First-principles data

ordered In₀.₂₅Al₀.₇₅As (P4̄3m, No. 215), Cu dopant on an In site (Cu_In), atomically ordered alloy / HSE06 / distance from the Cu atom to its nearest neighbour, As (charge 0) 2.39 Å / displacement of the Cu atom from the lattice site (charge 0) 0.08 Å / distance from the Cu atom to its nearest neighbour, As (charge -1) 2.41 Å / displacement of the Cu atom from the lattice site (charge -1) 0.01 Å / distance from the Cu atom to its nearest neighbour, As (charge -2) 2.40 Å / displacement of the Cu atom from the lattice site (charge -2) 0.00 Å